Calculated properties

crystal & symmetry & system & theory & ¹³C hyperfine tensor eigenvalue with the smallest absolute value [MHz] & middle principal component of the carbon-13 HFC tensor (ordered by magnitude) [MHz] & ¹³C hyperfine principal value Azz (largest in magnitude) [MHz] & core spin-polarisation contribution to the ¹³C Fermi contact term [MHz] \\
\hline
4H-SiC & - & phosphorus-for-silicon substitution next to a silicon vacancy, 4H polytype, charge -1, spin 1, on the hexagonal site of Si and the quasi-cubic site of Si, about Cs symmetry, nucleus: C with 4 Si at 1.88 to 1.91 Å, 2.95 Å from the atom with the most spin, mean of 2 alike & DFT-HSE06 & 3.90 & 3.94 & 11.9 & -2.75 \\
C & Fd3̄m, #227 & substitutional copper atom, charge +1, spin 1, about C3v symmetry, nucleus: C with 4 C at 1.49 to 1.56 Å, 2.57 Å from the atom with the most spin, mean of 6 alike & DFT-HSE06 & -2.77 & -6.07 & -7.20 & -0.18 \\